Computed values

Crystal  Case  Functional  Remark  Energy relative to AcBbA BaAcB stacking [meV per unit cell]  Interlayer spacing between the facing atomic planes [Å]
bilayer of α-In2Se3-type Ga2S3 (fourfold side down) on α-In2Se3-type Ga2S3 (fourfold side up) with its upper layer shifted 7/12 of the cell's long diagonal from AcBbA AcCbA stacking  sites lettered from the bottom, anions in capitals, AcBbA BaAcB is at 1/3  r2SCAN+rVV10  not checked against measurements  9.25  3.240
a bilayer of α-In2Se3-type Ga2Se3 (fourfold side down) on α-In2Se3-type Ga2Se3 (fourfold side up) in AcBbA AcCbA stacking  sites lettered from the bottom, anions in capitals  rev-vdW-DF2  not checked against measurements; sensitive to the choice of valence shells  69.69  3.892